crystal, system, functional, remark, result, experimental value
Pm-3m Ca3BiN(100) on Pbca HfO2(001), -, r²SCAN+rVV10 with HSE06 band edges, -, valence band step from the substrate to the film 4.05 eV; conduction band step from the substrate to the film -1.25 eV, -
film of monoclinic CuAl(001) on cubic SrSe(100), -, r²SCAN+rVV10, -, minimum atom–atom distance between film and substrate 2.47 Å; interface dipole barrier 1.58 eV, -
orthorhombic ZrSi(111) on top of rhombohedral ZnSnO3(11-20), -, r²SCAN+rVV10 with HSE06 band edges, this method failed a lab check: a barrier's change between two metals on one substrate, φBn -0.20 eV; φBp 3.35 eV, -
P42/mnm Ti2N(110) on Fm-3m GeTe(111), -, r²SCAN+rVV10 with HSE06 band edges, this method failed a lab check: a barrier's change between two metals on one substrate, φBn -0.06 eV; φBp 0.34 eV, -
Sc3Si5 in contact with ZnSe(001), -, r2SCAN, -, interface energy -0.19 J m⁻², -
Ni(111) on Sr-ended SrHfO3(010) (orthorhombic perovskite structure), -, r²SCAN+rVV10, -, equilibrium interfacial distance d0 2.37 Å, -
hexagonal LaGa2(0001) on top of β-BiF3(100), -, r²SCAN+rVV10 with HSE06 band edges, this method failed a lab check: a barrier's change between two metals on one substrate, φBp 4.50 eV, -
film of hexagonal Cr2AlC(10-10) on B3 AlSb(110), -, r²SCAN+rVV10, this method failed a lab check: work of separation, work of separation (WoS) 1.25 J m⁻², -
"largely disordered AgLa in contact with Al2O3, interfacial oxygen 2 nm⁻²", -, r²SCAN with HSE06 band edges, a learned potential made the glass; doubtful, φBp 5.198 eV, -
trigonal Pr2O3(01-11) deposited on tetragonal CdAs2(100), -, r²SCAN+rVV10 with HSE06 band edges, 4f levels left out, valence band step from the substrate to the film -2.68 eV; conduction band step from the substrate to the film 1.61 eV, -
In in contact with Si(111), -, r²SCAN with HSE06 band edges, this method failed a lab check: a barrier's change between two contacts on one III–V crystal; this method failed a lab check: a barrier's change between two nitrides or other such compounds on Si or Ge, φBn 0.73 eV; φBp 0.38 eV, "In on Si: Schottky barrier for electrons 0.66 eV (n-type Si, electrochemically deposited polycrystalline metal, I-V)"
monolayer α-In2Se3 (octahedral In down) on graphite, -, r²SCAN+rVV10, -, unrelaxed work of adhesion 0.304 J m⁻²; monolayer–substrate separation 3.458 Å; contact work function 4.314 eV; change in E_vac after adding the 2D layer -0.338 eV, -
Fm-3m HoAs(100) on Pm-3m SrTiO3(100), -, r²SCAN+rVV10 with HSE06 band edges, this method failed a lab check: a barrier's change between two metals on one substrate; 4f levels left out, φBn 0.27 eV; φBp 3.07 eV, -
film of orthorhombic Sr3P4(110) on stannite-type Ag2ZnSnS4(110), -, r²SCAN+rVV10, -, work of separation (WoS) 1.08 J m⁻²; minimum atom–atom distance between film and substrate 2.33 Å; interface dipole barrier -1.85 eV, -
vertical In2Se3-oct/phosphorene heterostructure of monolayers, -, r²SCAN+rVV10 with HSE06 band edges, "unreliable, as it has next to no gap", conduction band step from the bottom layer to the top layer -1.219 eV, -
P63/mmc BN(0001) on P63/m Sr3GaN3(0001), -, r²SCAN+rVV10 with HSE06 band edges, -, valence band step from the substrate to the film -2.99 eV; conduction band step from the substrate to the film 1.11 eV, -
film of bcc Cr(110) on tetragonal BaTe3(100), -, r²SCAN+rVV10, this method failed a lab check: work of separation, work of separation (WoS) 2.39 J m⁻², -
P63/mmc AuSn(10-11) on P-3m1 PtS2(0001), -, r²SCAN+rVV10, this method failed a lab check: work of separation, work of separation (WoS) 0.66 J m⁻², -
AlTaO4 on a GaAs substrate, -, r²SCAN with hybrid band edges, a learned potential made the glass; this method failed its lab check, ΔEc (insulator minus the semiconductor) 1.61 eV; ΔEv (barrier for holes from the semiconductor into the insulator) 3.52 eV, -
NiGe(001)/Ge(001) junction with Ru replacing Ni at the interface, 1.03 x 10^14 cm^-2, r2SCAN, the contact is strongly strained; an idealized interface; this method failed its lab check, "E(Ge site, interior of Ge) − E(main interface site) 1.93 eV; relative energy E_rel at the nickel site in the 4th atomic plane of NiGe (main interface site as reference) 0.27 eV; impurity energy on the nickel sublattice in the fifth atomic plane of NiGe, referenced to the principal interfacial site 0.00 eV; E(Ni site, bulk NiGe) − E(main interface site) 0.27 eV", -
CoAl on AlN(000-1), -, r2SCAN, -, interface energy 1.79 J m⁻², -
Ti2N in contact with 4H-SiC(000-1), -, r²SCAN with HSE06 band edges, this method failed its lab check, φBn 1.43 eV; φBp 1.71 eV, -
film of cubic GaSb(110) on orthorhombic InS(010), -, r²SCAN+rVV10, -, work of separation (WoS) 0.86 J m⁻²; minimum atom–atom distance between film and substrate 2.34 Å; interface dipole barrier -1.14 eV, -
Tb in contact with ZnTe(001), -, r²SCAN with HSE06 band edges, this method failed a lab check: a barrier's change between two contacts on one III–V crystal; this method failed a lab check: a barrier's change between two nitrides or other such compounds on Si or Ge; 4f levels left out, φBn 0.87 eV; φBp 1.09 eV, -